Calculated properties

| Formula | Symmetry | Functional | net magnetization [μ_B/atom] |
|---|---|---|---|
| orthorhombic PtK₂FrO₂ | Pnnm, orthorhombic | DFT (r2SCAN) | 0.2 |
| cubic Fe₆MgY₁₂ | Im3̄, cubic | DFT (r2SCAN) | 0.4 |
| monoclinic Pd₄NiCr | C2/m, monoclinic | DFT (r2SCAN) | 0.2 |
| monoclinic NiV₂O₁₀P₂ | P2₁/c, monoclinic | r2SCAN+U | 0.0 |
| cubic IrRuMnV | F4̄3m, cubic | DFT (r2SCAN) | 0.0 |
| orthorhombic Ga₅Co₂Ba | Immm, orthorhombic | DFT (r2SCAN) | 0.0 |
| La3CoPt | P21/c | DFT (r2SCAN) | 0.0 |
| BaMgRu2O8 | P-3 | DFT (r2SCAN) | 0.0 |
| tetragonal Sn₃Ni₁₂Sc | P4/mmm, tetragonal | DFT (r2SCAN) | 0.1 |
| cubic Ga₅Yb₃O₁₂ | Ia3̄d, cubic | DFT (r2SCAN) | 0.0 |
| rhombohedral OsCsCl₆ | R3̄m, rhombohedral | r2SCAN+rVV10 | 0.0 |
| Tl5Os2Br12 | P-1 | r2SCAN+rVV10 | 0.0 |
| Sr2FePtO6 | C2/m | r2SCAN+U | 0.1 |
| LiMn(AsO4)(CO3) | P21 | r2SCAN+U | 0.0 |
| Co2B2O5 | P-1 | r2SCAN+U | 0.0 |
| VSbF2 | C2/m | r2SCAN+U+rVV10 | 0.0 |
| orthorhombic URa₂S₄ | Pbam, orthorhombic | r2SCAN+rVV10 | 0.3 |
| rhombohedral Ba₇FeB₆O₁₈ | R3̄, rhombohedral | r2SCAN+U | 0.1 |
| monoclinic NpBaRb₂Se₄ | P2/m, monoclinic | r2SCAN+rVV10 | 0.4 |
| cubic Mn₄AgS₈ | F4̄3m, cubic | DFT (r2SCAN) | 1.0 |
| hexagonal Al₂MnY₆ | P6̄2m, hexagonal | DFT (r2SCAN) | 0.0 |
| orthorhombic Ga₅Ru₆Sc | Immm, orthorhombic | DFT (r2SCAN) | 0.1 |
| hexagonal CdPtCe | P6̄2m, hexagonal | DFT (r2SCAN) | 0.4 |
| monoclinic FeAgTlCl₅ | C2/c, monoclinic | r2SCAN+U+rVV10 | 0.0 |